clean (010) surface of β-Ga2O3, surface Ga atom (bonded to H and 3 O; 0.1 Å above the adsorbate-free surface's top heavy atom) beside reacted H2 (split into H (on Ga) and H (on O)), 0.73 nm⁻² coverage by r2SCAN ΔSCF on r2SCAN+rVV10 geometries (remark: its lab check passed, but had no case like this; the surface is metastable, as it has a lower form; other products may be lower) -> Ga 2p3/2 CLS relative to the substrate component -0.76 eV, Ga 2p3/2 XPS shift due to initial-state effects, measured from the substrate's own peak -0.64 eV, Ga 2p3/2 final-state shift vs. the substrate line -0.12 eV
a-InGaZnO4 functionalized with OH at 6.9 groups/nm², surface Ga atom (bonded to 3 O, and to N of the adsorbate; 1.1 Å below the adsorbate-free surface's top heavy atom) beside intact adsorbed SiH2(NEt2)2, 0.43 nm⁻² coverage by r2SCAN ΔSCF on r2SCAN+rVV10 geometries (remark: its lab check passed, but had no case like this; one small patch, and a learned potential made the glass; the surface is metastable, as it has a lower form; at best metastable, as a reacted form is lower; a bond of the surface opens) -> Ga 2p3/2 CLS relative to the substrate component 0.50 eV, Ga 2p3/2 XPS shift due to initial-state effects, measured from the substrate's own peak 0.30 eV, Ga 2p3/2 final-state shift vs. the substrate line 0.20 eV
bare In0.5Ga0.5As(110), surface Ga atom (bonded to 3 As, and to O of the adsorbate; 0.6 Å below the adsorbate-free surface's top heavy atom) beside intact adsorbed iPrOH, coverage 0.69 per nm² by HSE06 ΔSCF on r2SCAN+rVV10 geometries (remark: its lab check passed, but had no case like this; the alloy is an ordered stand-in) -> Ga 2p3/2 CLS relative to the substrate component 0.12 eV